## β-Si3N4(0001) with 6.0 NH2 and 6.0 NH per nm², band of the antisymmetric N-H stretch of NH2 bonded to Hf (3 modes per cell) at the reacting site before the step N-H* + N-Hf(NH2)3* → (N)2Hf(NH2)2* + NH3 (earlier: HfCl4 binds at N-H and loses Cl as HCl, then NH3 replaces the grafted group's Cl with NH2, releasing HCl (three times)), 1.5 nm² cell
rev-vdW-DF2 results
mean internuclear distance r of the bonds taking part in the stretch: 1.023 angstrom

## reaction IrCp(CO)2* → Ir(cyclo[CCHCHCHCH])(CO)2* + H* on Ir(211) precovered with 5.5 H per nm², supercell area of 1.82 nm²
r2SCAN+rVV10//rev-vdW-DF2 results
remark: the same calculation in rev-vdW-DF2 missed its lab check on clean surfaces' barriers
transition-state energy relative to the gas-phase reactant: -3.52 eV
coverage-induced shift of the transition-state energy from its clean-surface value, both relative to the gas phase: 1.30 eV

## Zn$_3$MgSe$_4$ (P-43m), Co on the Zn site, alloy with ordered site occupancies
DFT-r2SCAN results
no. of unpaired electrons for defect charge +1: 4
no. of unpaired electrons for defect charge 0: 3
no. of unpaired electrons for defect charge -1: 2
local magnetic moment on the Co atom in charge state +1, within its PAW sphere: 2.62 μB
local magnetic moment on the Co atom in charge state 0, within its PAW sphere: 2.46 μB
local magnetic moment on the Co atom in charge state -1, within its PAW sphere: 1.86 μB

## HZO (HfZrO$_4$) (Pc), Au on the Hf site, N↑ − N↓ equivalent to 1 μB at q = -2 and 0 μB at q = -3
r2SCAN + one-dimensional multiphonon theory with HSE06 coupling results
remark: it has rearranged away from the named sites; one vibration describes it poorly; the host also self-traps holes; other routes probably dominate; depends on where the coupling is taken; such values missed their lab check badly, and real capture can be far faster
hole capture cross-section σ$_p$ at 300 K via direct multiphonon emission, defect charge q = -3 before capture: 1.3e-17 cm²

## Cd-Te bond-breaking step in wet etching of CdTe (modeled by the Cd(OH)(H$_2$O)$_2$-TeH cluster) by liquid water, hydrolysis in pure H₂O, 3 explicit waters in addition to the reactants
PBE0-D3(BJ)/SMD//B3LYP-D4 results
remark: this method missed its lab check; the metal has fewer neighbors than in many solids, so may react far more easily than its film; the metal may hold too few waters; ωB97M-V's barriers on metals are below measured ones
overall free-energy barrier ΔG‡ (25 °C, largest climb from the reactants or any earlier minimum): 67.6 kJ/mol
log10 of the Eyring rate constant per bond (s⁻¹) in pure water at 25 °C: 1.0

## nickel monoaluminide (NiAl) (Pm-3m), randomly distributed Si_Al substitutional defects, 24% of Al sites, equivalent to 11.8 per 100 total lattice sites
r2SCAN on PBEsol geometries results
Fermi-level DOS per atom: 0.32 states/(eV atom)

## a single Ag adatom on Ta(110) under 3% of biaxial tension
DFT-PBEsol results
remark: not checked against measurements
ΔE$_{hop}$, easy direction: 0.310 eV

## rutile (titanium dioxide), Mn on the Ti site, N↑ − N↓ equivalent to 4 μB at q = +1 and 3 μB at q = 0
HISS results
remark: the same atoms are lower as another defect; depends on the cell's size
offset ΔQ of the potential energy curve minima for charge states +1 and 0: 2.82 amu^½ Å
maximum atomic displacement between charge states +1 and 0: 0.22 angstrom

## aluminum at the coincidence-lattice interface between Ru(0001) and the O-terminated (0001) face of α-quartz SiO$_2$, optimal segregation site, A = 0.82 nm² per solute, coincidence lattice of 13:4 surface meshes, azimuthal rotation 13.9°, SiO$_2$ strained by -0.9% and -0.9%
DFT-r2SCAN results
remark: an idealized interface, with no sites tried inside the SiO2
solute-to-nearest-O distance for the Al solute: 1.75 angstrom
QTAIM charge of the Al solute: 2.51 e
Al solute Voronoi volume: 10.3 Å^3

## aminated m-HfO$_2$(001) surface with bridging NH$_2$ and bridging OH coverages of 3.8 and 3.8 nm⁻², respectively, surface O atom (bonded to Hf, and to Mo of the adsorbate; 0.7 Å above the adsorbate-free surface's top heavy atom) beside reacted MoF6 (split into F5Mo (on O) and F (on Hf)), surface coverage 0.95 nm⁻²
r2SCAN ΔSCF on r2SCAN+rVV10 geometries results
remark: its lab check passed, but had no case like this; the surface is metastable, as it has a lower form; other products may be lower; less sure, as electrons probably drifted into a level that the hole pulls down
binding energy E$_b$ of the oxygen 1s level with respect to the vacuum level of the surface without adsorbates (calibrated to one measured line): 535.85 eV
O 1s relative binding energy (substrate line set to zero): 1.14 eV
final-state contribution to the O 1s core-level shift relative to the substrate peak: -0.05 eV

## Hf at the Σ9 (114)[1-10] symmetric tilt grain boundary in bcc Mo, one solute atom per 0.84 nm²
RPBE results
remark: only its sign in r2SCAN was checked against measurements
Rice-Wang change in cleavage work per impurity atom (negative when embrittling), impurity at its minimum-energy site on either cleaved surface: 0.46 eV

## polar orthorhombic (Pca21) ZrO2 with La on 6.25% of the cation sites and compensating vacancies on 1.56% of the O sites, (111) film at +1% biaxial strain, one quasi-random Zr30La2O63 cell, uniform polarization reversal through the tetragonal structure
DFT (LDA) results
remark: not checked against measurements; the tetragonal structure is distorted
energy barrier for polarization reversal: 37.0 meV per formula unit
energy of the polarization-reversed state with respect to the starting state, for a fixed dopant arrangement: 33.2 meV per formula unit
spontaneous polarization P$_s$ (half the switched charge along c): 45.2 μC/cm2

## InP (P63mc), wurtzite structure, in shear on (0001) along [1-100], other stresses relaxed
DFT-r2SCAN results
true shear stress at a shear strain of 21%: 4.89 GPa
true shear stress at a shear strain of 24.5%: 5.31 GPa
true shear stress at a shear strain of 28%: 5.61 GPa
true shear stress at a shear strain of 31.5%: 5.80 GPa
true shear stress at a shear strain of 35%: 5.78 GPa
true shear stress at a shear strain of 38.5%: 4.85 GPa

## the first transition state in the aqueous cleavage of the Si-O bond of Si(OH)3-OSi(CH3)3 (a cluster model of a silylated oxide or low-k film) by water, 3 further explicit waters, in pure water, associative path; at this point: Si-O forms and 2 H transfers
ωB97M-V/SMD//B3LYP-D4 results
Wiberg bond index (WBI) for the Si-O bond to the departing group: 0.59
IAO-derived charge of the silicon center: 1.86 e
IAO charge q(O) of the leaving atom: -1.03 e
Wiberg index of the developing Si···O bond: 0.51

## aqueous oxidation of the Si-H bond of SiH(CH3)2-H (a cluster model of hydrogen-rich SiC or SiCO) by HO2⁻, etchant conc. 1 M, single-step oxidation, 3 added explicit H₂O
PBE0-D3(BJ)/SMD//B3LYP-D4 results
remark: this method missed its lab check; the change with temperature is unreliable
log10(k$_{Eyring}$/s⁻¹) per bond at 80 °C with 1 mol/L etchant: 0.0

## a-Ga-Zn-O (cation ratio Ga:Zn = 1:2), Ga atom (with a share of the trapped electrons; neighbours O at 1.89, 1.90 and 1.95 Å; nearest metal Zn at 2.34 Å; 1.94 Å from the defect) at an O vacancy (charge 0; the missing O was bonded to 2 Ga and 1 Zn; nearest metals Zn at 1.5 Å, Ga at 1.9 Å, Ga at 2.4 Å, Ga at 2.9 Å and Zn at 3.2 Å)
DFT-r2SCAN results
remark: such values missed their lab check; a learned potential made the glass; includes a lasting rearrangement of the glass
nuclear quadrupole coupling constant C_Q of ⁷¹Ga: -29.1 MHz
EFG tensor asymmetry: 0.15

## ScF$_3$(100) surface at its five-coordinated site, ligand transfer F* + AlCl(CH3)2 → Cl* + AlF(CH3)2, which hands Cl to a top Sc atom (originally bonded to 5 F; already with 1 Cl in place of as many F), 1.62 nm² supercell
ωB97M-V//r2SCAN+rVV10 results
remark: r2SCAN+rVV10 missed its lab check on barriers; a higher saddle may lie on the way; a lower path may exist; a more strongly bound state lies off this path; other bonds change too; the saddle covers only part of the step; the saddle may be that of another motion
effective activation energy E$_a$,eff (largest uphill climb from any state to a later one, desorption included): 2.41 eV

## water attack on the Si-O linkage in the SiF$_3$-OSiH$_3$ cluster (a model of SiO$_2$), assisted by acetic acid, in aqueous solution, microsolvated by 3 extra waters, 1 mol/L etchant, associative route, not the most favorable path found
ωB97M-V/SMD//B3LYP-D4 results
remark: this method missed its lab check; rough, as a constrained structure stands in for a saddle
overall free-energy barrier ΔG‡ (25 °C, largest climb from the reactants or any earlier minimum): 29.4 kJ/mol

## a bilayer of GaSe-type GaInS2 (S-In-Ga-S from the bottom) on ZrS2 with its upper layer shifted 1/6 of the cell's long diagonal from AbC CaaC stacking, sites lettered from the bottom, anions in capitals, strained to a common lattice, AbC AbbA is at 1/3
r2SCAN+rVV10 results
remark: not checked against measurements
energy relative to AbC AbbA stacking: 44.03 meV per unit cell
interlayer distance between facing atomic planes: 3.374 angstrom
Δφ (electrostatic potential in vacuum, above minus below): 473.7 mV

## carbon (C) (Fd-3m), Mg on a lattice site adjacent to a lattice vacancy, charge -3, spin 1/2, about Ci symmetry, nucleus: Mg with 6 C at 2.05 to 2.07 Å, part of the defect, 2.06 Å from the atom with the most spin
r2SCAN on HSE06 geometries results
remark: the isotropic part lacks core polarization
²⁵Mg Fermi contact term a$_{iso}$: 6.24 MHz
anisotropic ²⁵Mg hyperfine coupling constant b (A∥ = a + 2b): -0.14 MHz

## c-silicon, Au on a lattice site adjacent to the Mn interstitial, N↑ − N↓ equivalent to 3 μB at q = +1 and 4 μB at q = 0
DFT-HSE06 results
remark: may be a broken-symmetry spin state; such energies were too low in their lab check
vertical emission energy for radiative capture of an electron by the defect in charge state +1: 0.58 eV
Franck-Condon photoionization energy for electron release from charge 0: 0.77 eV
photon energy of vertical emission on hole capture at charge 0, if radiative: 0.37 eV
vertical photoionization energy for hole emission from charge state +1: 0.56 eV

## Si$_{0.5}$Ge$_{0.5}$(100) surface with OH on the Si atom and H on the Ge atom of every dimer, on alternating sides of the dimer row, etch step (*GeH)(*Si)2Si(OH) + HF(g) + HF(g) → (*Si)2SiF(OH) + *GeH2 + HF(g) (HF breaking the Si-Ge dimer bond, with a second HF as the proton's relay), reactant geometry at Si: r(Si–O) = 1.66, r(Si–Si) = 2.35 and 2.36, r(Si–Ge) = 2.47 Å, scissile bond 2.47 Å, A$_{cell}$ = 1.22 nm²
transition-state theory on HSE06-D3(BJ)//r2SCAN+rVV10 results
remark: r2SCAN+rVV10 missed its lab check on barriers; a higher saddle may lie on the way; one random arrangement of the alloy
log10 of the rate constant in s⁻¹ for reaction from the adsorbed state at 25 °C: -14.5
log10 of the rate constant in s⁻¹ for reaction from the adsorbed state at 250 °C: -2.9
log10 of the rate constant in s⁻¹ for reaction from the adsorbed state at 600 °C: 3.4

## slab of hexagonal wurtzite ZnO(0001) in contact on both sides with the (0001) surface of short-circuited zirconium electrodes, 8 cation planes thick, hcp Zr strained to fit the film, single domain, planes counted from the interface that the polarization points away from
r2SCAN+rVV10 results
remark: not checked against measurements; an interface reacted
DOS(E$_F$) of cation plane 1: 0.089 per eV per cation
DOS(E$_F$) of cation plane 2: 0.0048 per eV per cation
DOS(E$_F$) of cation plane 3: 0.0010 per eV per cation
DOS(E$_F$) of cation plane 4: 0.0019 per eV per cation
DOS(E$_F$) of cation plane 5: 0.0056 per eV per cation
DOS(E$_F$) of cation plane 6: 0.022 per eV per cation

## wurtzite aluminum nitride (P6$_3$mc), Ge on the Al site adjacent to S on the N site, charge +1, spin 1/2, about Cs symmetry, nucleus: Al with 4 N at 1.89 to 1.90 Å, 3.33 Å from the atom with the most spin
r2SCAN on HSE06 geometries results
remark: this charge is never the stable one
²⁷Al C$_Q$: 1.30 MHz
site spin magnetisation (Voronoi-cell integration): 0.014 electrons

## F on O's site in amorphous In-Ga-Zn oxide (In:Ga:Zn = 5:1:3)
DFT-HSE06 results
remark: a learned potential made the glass; not checked against measurements; the sites that gave a value needn't be typical
σ(ΔE$_{rxn}$) over sites for filling V_O from ½F$_2$ (q = +2 → +1, E$_F$ = E$_C$): 0.36 eV

## InAlP$_2$:Mg (P-4m2, [Mg] = 6.8×10²⁰ cm⁻³, 6.25% of Al sites), ordered-alloy model without spin-orbit coupling, periodic arrangement of neutral dopant atoms, undoped bulk r2SCAN cell dimensions
TASK on r2SCAN geometries results
remark: not checked against measurements
number of free holes per dopant atom: 1

## amorphous 1:2:1 indium-gallium-zinc oxide, In atom (bonded to 4 O; to 5 O without the defect; 3.40 Å from the defect) at an O vacancy (charge 0; the missing O was bonded to 1 In, 1 Ga and 1 Zn; nearest metals In at 1.3 Å, Ga at 1.7 Å, Zn at 3.2 Å, In at 3.4 Å and Zn at 3.5 Å)
DFT-r2SCAN results
remark: not checked against measurements; a learned potential made the glass; includes a lasting rearrangement of the glass; with the core hole its sign may differ
initial-state In 1s core-level binding energy shift relative to the In average in the defect-free film: 0.17 eV
initial-state contribution to the In 1s binding energy shift, referenced to the same atom with no defect present: 0.32 eV

## vapor-phase conversion of MoO$_2$Br$_2$ and TiCl$_4$ into MoO$_2$BrCl and TiBrCl$_3$ by exchange of ligands
ωB97M-V//ωB97X-D3(BJ) results
remark: not checked against measurements
Δ$_r$H(298 K): 5.1 kJ/mol
Δ$_r$G(100 °C, 1 bar): -1.3 kJ/mol
Δ$_r$G(200 °C, 1 bar): -2.9 kJ/mol
Δ$_r$G(300 °C, 1 bar): -4.5 kJ/mol
Δ$_r$G(400 °C, 1 bar): -6.1 kJ/mol

## amorphous InGaZnO4 of low density (4.75 g/cm³), metal with the most spin at an O vacancy (charge +1)
DFT-r2SCAN results
remark: not checked against measurements; a learned potential made the glass; this method's Ga and In couplings were 30 to 70% too small in two measured radicals; the isotropic part lacks core polarization; such forms are almost never the stable ones; some sites may ionize in a larger cell
a$_{iso}$(¹¹⁵In), mean of 22 In sites: 3479 MHz
isotropic ¹¹⁵In HFCC (minimum over 22 sites with In as that atom): 1511 MHz
Fermi-contact term of the ¹¹⁵In hyperfine interaction (highest value among 22 sites where that atom is In): 6941 MHz
1σ scatter of the ¹¹⁵In Fermi contact term A$_{iso}$ across 22 sites where that is In: 1563 MHz
¹¹⁵In Fermi-contact hyperfine coupling, mean of the 7 sites with 3 bonded O: 4512 MHz
¹¹⁵In Fermi-contact hyperfine coupling, mean of the 13 sites with 4 bonded O: 2931 MHz

## amorphous In2O3, O atom (bonded to 4 In; 3.35 Å from the defect) at an O vacancy (charge 0; the missing O was bonded to 4 In; nearest metals In at 1.7 Å, In at 2.0 Å, In at 2.3 Å, In at 2.7 Å and In at 3.4 Å)
DFT-r2SCAN results
remark: such values missed their lab check; a learned potential made the glass
¹⁷O quadrupolar coupling constant C_Q: -0.93 MHz
EFG tensor asymmetry: 0.83

## amorphous In-Ga-Zn oxide (In:Ga:Zn = 2:3:1), Ga atom (bonded to 4 O; to 5 O without the defect; 2.19 Å from the defect) at an O vacancy (charge 0; the missing O was bonded to 1 In and 2 Ga; nearest metals Ga at 1.6 Å, In at 1.7 Å, Ga at 2.2 Å, Zn at 2.9 Å and In at 3.1 Å)
DFT-r2SCAN results
remark: not checked against measurements; a learned potential made the glass; with the core hole its sign may differ
initial-state Ga 1s core-level binding energy shift relative to the Ga average in the defect-free film: 0.58 eV
initial-state contribution to the Ga 1s binding energy shift, referenced to the same atom with no defect present: 0.18 eV

## Ir in place of one Si atom in the top plane of the Si/Ti-terminated C54-TiSi2(131) surface, axes a < b < c
rev-vdW-DF2 results
remark: metastable, as a structure with a displaced host atom lies lower
height of the iridium atom over the uppermost atoms of the pristine surface: -0.06 angstrom
off-site relaxation distance of iridium: 0.25 angstrom
Ir–Ti nearest-neighbour distance: 2.52 angstrom
Ir–Si nearest-neighbour distance: 2.56 angstrom
Bader charge on Ir: -1.23 e
maximum relaxation distance of any host atom: 0.20 angstrom